First-principles data

Task: estimate the r2SCAN result for Ga<sub>2</sub>AsSb (C2/m, No. 12).
Answer: volume 21 Å³ per atom

Task: estimate the PBEsol result for Pb<sub>2</sub>AuPt<sub>5</sub>La<sub>8</sub> (Fmm2, No. 42).
Answer: volume 27 Å³ per atom

Task: estimate the PET-MAD-S 1.6 (machine-learned potential) result for Cu<sub>7</sub>Rh<sub>3</sub> (C2/m, No. 12).
Answer: volume 12 Å³ per atom

Task: estimate the PET-OMat-S (machine-learned potential) result for Au<sub>2</sub>LaCa<sub>2</sub> (P4/mbm, No. 127).
Answer: volume 28 Å³ per atom

Task: estimate the sX-LDA result for ZnCdSn2Sb4 (I-4).
Answer: volume 32 Å³ per atom

Q: What does PET-OMAD-S (machine-learned potential) give for V6MoGe (Pm-3)?
A: The volume is 13 Å³ per atom.

Q: What does HSE06 give for SrCaTi2O6 (I-42m)?
A: The volume is 11 Å³ per atom.

Task: estimate the PBEsol result for Cd5SeTe4 (I-4m2).
Answer: volume 33 Å³ per atom

Task: estimate the PET-OMat-S (machine-learned potential) result for W<sub>2</sub>ZrHf<sub>3</sub>Si<sub>6</sub>C<sub>12</sub> (P31m, No. 157).
Answer: volume 13 Å³ per atom

Q: What does LDA give for Ga<sub>2</sub>In<sub>2</sub>S<sub>3</sub>Se (Cm, No. 8)?
A: The volume is 24 Å³ per atom.

Task: estimate the r2SCAN result for RhYMg (P-62m, No. 189).
Answer: volume 21 Å³ per atom

Task: estimate the r2SCAN result for InScFr<sub>2</sub>Cl<sub>6</sub> (Fm-3m, No. 225).
Answer: volume 34 Å³ per atom

Task: estimate the PBEsol result for AlIn<sub>3</sub>As<sub>4</sub> (Fmm2, No. 42).
Answer: volume 27 Å³ per atom

Task: estimate the MACE-MPA-0 (machine-learned potential) result for Zr8Sn2C4SbAs (Imm2).
Answer: volume 17 Å³ per atom

Task: estimate the PBEsol result for Ga<sub>2</sub>Rh<sub>2</sub>Ge (C2/m, No. 12).
Answer: volume 15 Å³ per atom

Task: estimate the PET-OMAD-S (machine-learned potential) result for Ag<sub>2</sub>Pt<sub>3</sub>W (P4/mmm, No. 123).
Answer: volume 16 Å³ per atom

Task: estimate the HSE06 result for Pb<sub>2</sub>SeTe (Pmn2<sub>1</sub>, No. 31).
Answer: volume 32 Å³ per atom

Q: What does r2SCAN give for KCsS (P4/nmm, No. 129)?
A: The volume is 36 Å³ per atom.

Task: estimate the PBEsol result for W6Ni7 (R-3m).
Answer: volume 13 Å³ per atom

Task: estimate the r2SCAN result for Fe<sub>2</sub>Nd<sub>2</sub>O<sub>3</sub>Se<sub>2</sub> (I4/mmm, No. 139) (remark: doubtful: the cell isn't fully relaxed).
Answer: volume 17 Å³ per atom

Q: What does r2SCAN0 give for Cd2SiGePAs3 (P1)?
A: The volume is 23 Å³ per atom.

Task: estimate the PET-MAD-S 1.6 (machine-learned potential) result for Ga<sub>4</sub>La<sub>3</sub> (Immm, No. 71).
Answer: volume 26 Å³ per atom

Q: What does HSE06 give for Ba<sub>5</sub>Se<sub>4</sub>Te (Immm, No. 71)?
A: The volume is 38 Å³ per atom.

Task: estimate the BEEF-vdW result for Co<sub>2</sub>Cr<sub>2</sub>V<sub>3</sub>Nb (I4mm, No. 107).
Answer: volume 13 Å³ per atom